Computed values

rev-vdW-DF2//r2SCAN+rVV10 gives the etch step (*O)3Si(CH3) + HF(g) + NH3(g) → (*O)2SiF(CH3) + *OH + NH3(g) (HF breaking the Si-O back bond, with NH3 as the proton's relay) on amorphous SiO2 with 4.1 Si-CH3 per nm² (at the Si that starts bonded to O at 1.61, O at 1.64, O at 1.66 and C at 1.84 Å, whose 1.66 Å bond breaks, 1.45 nm² cell) (remark: not checked against measurements; one patch of a glass that a learned potential made; one site of one small amorphous model) a coadsorption energy E_coads of both reactant molecules (negative = bound) of -1.20 eV and a ΔE on going from isolated reactants to isolated products at the preferred site among those tested of -1.82 eV.
ωB97M-V//r2SCAN+rVV10 with a CCSD(T) cluster correction gives the etch step (*Si)2(*SiH)SiH + HF(g) + H2O(g) → (*Si)2(*SiH)SiF + H2(g) + H2O(g) (HF replacing H, with H2O as the proton's relay) on (2×1)-reconstructed Si(100) carrying one H on every dimer atom (1.18 nm² supercell) (remark: not checked against measurements) a coadsorption energy of the two molecules before reaction (negative = bound) of -0.65 eV, a reaction energy from the separated reactants to the separated products of -0.91 eV, a reaction energy before product desorption, relative to the separated reactants of -1.33 eV and a co-desorption energy of the two gaseous products of 0.41 eV.